1. TiNbCSi (space group Pmm2): DFT-PBEsol bulk modulus 175 GPa
2. KCaAs (space group P4/nmm): PET-MAD-S 1.6 (machine-learned potential) bulk modulus 24 GPa